First-principles data

Task: estimate the r2SCAN result for a Ge dangling bond (backed by three Ge) near the interface of Al2O3 on Ge(001) (0.7 Å into the Ge from interface 1, the upper (001) face of Ge against Al2O3, total charge +1, reaction: among the atoms of Ge-H + H in a bond of the channel, a step that breaks Ge-Ge, Ge-H, Ge-O and Ge-H and forms Ge-Ge, Ge-O and O-H) (remark: one path at one site in one model; a more direct path may be much lower; the start is hardly a minimum; more than one step, with one saddle converged; not checked against measurements).
Answer: forward barrier 0.02 eV

Task: estimate the r2SCAN result for near-interfacial V_O in an amorphous Al2O3/InGaZn4O7 bilayer, both layers amorphous (0.4 Å into the amorphous Al2O3 from interface 2, total charge +2, reaction: H in the O vacancy + H on a nearby anion → the vacancy + H2) (remark: one path at one site in one model; an end point may not be fully relaxed; more than one step, with one saddle converged; not checked against measurements).
Answer: forward barrier 0.83 eV and reverse barrier 0.08 eV

Task: estimate the r2SCAN+rVV10 result for a regular Si-Si bond near the interface of nitrided SiO2 on Si(001) (1.2 Å into the Si from interface 1, total charge 0, reaction: Si-Si + HF → Si-F + H-Si) (remark: one path at one site in one model; not checked against measurements).
Answer: forward barrier 1.50 eV, reverse barrier 1.75 eV and reaction energy (final less initial state) -0.26 eV

Task: estimate the HSE06 result for a Si dangling bond (backed by three Si, a centre of the Pb family) near the interface of Si(001)/Si4O5N2 interface (0.9 Å into the Si from interface 1, total charge +1, reaction: among the atoms of Si-H + H in a bond of the channel, a step that breaks Si-H and Si-H and forms Si-Si and H-H) (remark: one path at one site in one model; a more direct path may be much lower; the H2 is bound to the site; this method missed its lab check).
Answer: forward barrier 1.00 eV

Q: What does RPBE give for a Ge dangling bond (backed by two Si and one Ge) near the interface of SiO2 on relaxed Si0.75Ge0.25(001) (1.4 Å into the Si0.75Ge0.25 from interface 1, total charge 0, reaction: Ge• + H2 → Ge-H + H) (remark: one path at one site in one model; the released atom ends up bonded, not free; the reactants have a lower arrangement; the same calculation in HSE06 missed its lab check)?
A: The forward barrier is 1.38 eV and the reaction energy (final less initial state) is 0.43 eV.

Task: estimate the HISS result for an O vacancy near the interface of SiO2 on the polar faces of GaN (0.7 Å into the amorphous SiO2 from interface 1, the Ga face, (0001), of GaN against SiO2, total charge +1, reaction: H in the O vacancy → the vacancy + H on a nearby anion) (remark: one path at one site in one model; not checked against measurements).
Answer: forward barrier 2.50 eV, reverse barrier 1.82 eV and reaction energy (final less initial state) 0.67 eV

Q: What does HISS give for the •Si≡Si3 defect near the HfO2/Si(001) interface (0.7 Å into the Si from interface 2, the lower (001) face of Si against HfO2, total charge 0, reaction: Si• + H2O → Si-OH + H) (remark: one path at one site in one model; the molecule starts bonded to another atom; the released atom ends up bonded, not free; an end point may not be fully relaxed; more than one step, with one saddle converged; not checked against measurements)?
A: The forward barrier is 0.36 eV.

Q: What does LC-ωPBE give for a Ge dangling bond (backed by two Si and one Ge) near the interface of SiO2 on relaxed Si0.5Ge0.5(001) (0.9 Å into the Si0.5Ge0.5 from interface 1, total charge 0, reaction: Ge• + H2 → Ge-H + H) (remark: one path at one site in one model; the released atom ends up bonded, not free; the same calculation in HSE06 missed its lab check)?
A: The forward barrier is 1.31 eV, the reverse barrier is 1.25 eV and the reaction energy (final less initial state) is 0.05 eV.

Q: What does r2SCAN give for an O vacancy near the interface of Hf0.5Zr0.5O2/SiO2 on Si(001) (0.9 Å into the amorphous SiO2 from interface 2, the first interface of SiO2 with Hf0.5Zr0.5O2, total charge +1, reaction: H in the O vacancy → the vacancy + H on a nearby anion) (remark: one path at one site in one model; not checked against measurements)?
A: The forward barrier is 2.93 eV, the reverse barrier is 0.77 eV and the reaction energy (final less initial state) is 2.16 eV.

Q: What does r2SCAN give for threefold-coordinated Si with back bonds to one Ge, one O and one Si near the interface of HfO2/SiO2 on Si-strained Si0.75Ge0.25(001) (0.6 Å into the Si0.75Ge0.25 from interface 1, the upper (001) face of Si0.75Ge0.25 against SiO2, total charge 0, reaction: Si-H + NH3 → Si-NH2 + H2) (remark: one path at one site in one model; an end point may not be fully relaxed; not checked against measurements)?
A: The forward barrier is 3.70 eV.

Task: estimate the RPBE result for normal Ga-O bond near the interface of a-Al2O3 on a-InGa3Zn2O8 (0.9 Å into the amorphous InGa3Zn2O8 from interface 2, total charge 0, reaction: Ga-O + H2 → Ga-H + H-O) (remark: one path at one site in one model; not checked against measurements).
Answer: forward barrier 0.90 eV, reverse barrier 0.29 eV and reaction energy (final less initial state) 0.61 eV

Task: estimate the r2SCAN+rVV10 result for a silicon dangling bond back-bonded to three nitrogen atoms near the interface of Si3N4 on polar Al0.25Ga0.75N faces (1.0 Å into the amorphous Si3N4 from interface 2, the N face, (000-1), of Al0.25Ga0.75N against Si3N4, total charge 0, reaction: Si• + HF → Si-F + H) (remark: one path at one site in one model; the released atom ends up bonded, not free; the start was held apart, and is no minimum; a doubtful saddle; no saddle lies above both ends; not checked against measurements).
Answer: forward barrier 0.00 eV

Task: estimate the LC-ωPBE result for a C dangling bond back-bonded to three Si atoms near the interface of SiO2 on the polar faces of 4H-SiC (model 3) (0.8 Å into the 4H-SiC from interface 2, the C face, (000-1), of 4H-SiC against SiO2, total charge 0, reaction: C• + H2 → C-H + H) (remark: one path at one site in one model; the same calculation in HSE06 missed its lab check).
Answer: forward barrier 0.12 eV, reverse barrier 0.41 eV and reaction energy (final less initial state) -0.29 eV

Task: estimate the HSE06 result for Ge dangling bond back-bonded to two Ge and one O near the SiO2/Ge(001) interface (0.6 Å into the Ge from interface 1, total charge 0, reaction: Ge• + H2 → Ge-H + H) (remark: one path at one site in one model; the released atom ends up bonded, not free; not checked against measurements).
Answer: forward barrier 0.87 eV

Task: estimate the r2SCAN+rVV10 result for a Ge dangling bond (backed by two O and one Ge) near the interface of GeO2 on Ge(001) (model 2) (1.1 Å into the amorphous GeO2 from interface 1, total charge 0, reaction: Ge• + HF → Ge-F + H) (remark: one path at one site in one model; a route with other bond changes is lower; an end point may not be fully relaxed; more than one step, with one saddle converged; the path dips below its start; not checked against measurements).
Answer: forward barrier 1.66 eV

Task: estimate the r2SCAN result for a Ga dangling bond (back-bonds to two As and one O) near Al2O3 on In0.5Ga0.5As(001) with a cation-terminated surface (0.5 Å into the In0.5Ga0.5As from interface 2, the lower cation-terminated (001) face of In0.5Ga0.5As against Al2O3, total charge +1, reaction: Ga-H + H on an anion → bare Ga + H2) (remark: one path at one site in one model; not checked against measurements).
Answer: forward barrier 0.79 eV, reverse barrier 0.28 eV and reaction energy (final less initial state) 0.51 eV